Calculated properties

Task: estimate the DFT (r2SCAN) result for an In atom (bonded to 5 O; to 6 O without the defect; 3.57 Å from the defect) at interstitial H (charge -1; as a hydroxyl; nearest metals Ga at 2.4 Å, Zn at 2.5 Å, Ga at 2.6 Å, Zn at 2.6 Å and Zn at 3.0 Å) in low-density a-InGaZnO4 model with ρ = 5.24 g·cm⁻³ (remark: not checked against measurements; a learned potential made the glass; metals trap two of the electrons, and in HSE06 such forms are almost never as stable as charge +1; includes a lasting rearrangement of the glass; without the cell's charged background, about 0.2 eV higher per unit of positive charge; with the core hole its sign may differ).
Answer: initial-state In 1s binding-energy shift (relative to its element's mean in the defect-free film) 0.21 eV and initial-state In 1s binding-energy shift (relative to the same atom without the defect) 0.19 eV